Computed values

| compound | symmetry | system | functional | remark | result |
|---|---|---|---|---|---|
| parallel MgCl2 homobilayer with the stacking sequence AbC BcA | - | sites lettered from the bottom, anions in capitals | rev-vdW-DF2 | not checked against measurements | total energy relative to the AbC AbC-stacked bilayer 0.99 meV per unit cell; vdW gap d_vdW (atomic plane to atomic plane) 3.105 Å; ω_shear (rigid layers) 19.1 cm-1; rigid-layer breathing mode frequency 43.0 cm-1 |
| beta-Ga2O3 | C2/m | Al on Ga's site next to Mg on Ga's site, charge +1, spin 1, on the Ga site with 6 O at a mean 2.00 Å and the Ga site with 6 O at a mean 2.00 Å, about C1 symmetry, nucleus: Mg with 6 O at 1.96 to 2.16 Å, part of the defect, 2.14 Å from the atom with the most spin | PBEsol on HSE06 geometries | - | ²⁵Mg NQCC -7.57 MHz; Voronoi atomic spin population ρ -0.006 electrons |